First-principles data

Calculations on a nanosheet of MoTe2 (molybdenum ditelluride) with HSEsol yield a calculated band gap of 1.6 eV.